Computed values

When a neutral Au vacancy defect (Vac(Au)) (site 2 of 2) in AuTlSb (Pna21, no. 33) (24-atom simulation cell) is calculated with DFT (r2SCAN), the average DOS within approximately ±0.4 eV of the Fermi level is 0.328 states/eV per atom.
When the (100) facet of BaAgGa3 (I4mm, no. 107) (6.7 Å thick layer) is calculated with DFT (r2SCAN), the work function Φ is 3.22 eV.